Calculated properties

Crystal & Case & Functional & Remark & Result \\
\hline
bulk SiGe (F-43m) in which 3.12% of the germanium sites are occupied by phosphorus (impurity density 7.3×10²⁰ cm⁻³) & ordered alloy supercell, periodic charge-neutral doping, pristine r2SCAN lattice constants, SOC not included & r2SCAN & the same calculation in HSE06 missed its lab check & calculated change in E$_{g}$ on adding as many electrons to the undoped host in jellium -0.008 eV; m*$_{opt}$ (undoped host + jellium, same electron concentration) 0.369 mₑ; bare free-carrier plasmon energy of the impurity-free host with the same number of added electrons in jellium 1.65 eV \\
gaseous PtI3 & name: platinum triiodide & B2GP-PLYP-D3(BJ)//ωB97X-D3(BJ) & not checked against measurements; a ground state's spin is unsure & AIE (cation rearranges) 8.81 eV \\